Calculated properties

| Compound | Symmetry | Method | Remark | ΔH_mix relative to Hf3ZrO (Pm-3m) and Ti3ZrO (Pm-3m) [meV per atom] |
|---|---|---|---|---|
| ordered Hf0.5Ti2.5ZrO | I4/mmm | HSE06 | doubtful: it includes the strain energy of another functional's geometry | 13.89 |
| ordered Hf2.5Ti0.5ZrO | I4/mmm | HSE06 | doubtful: it includes the strain energy of another functional's geometry | 11.42 |
| HfTi2ZrO | P4/mmm | AM05 | doubtful: it includes the strain energy of another functional's geometry | 13.50 |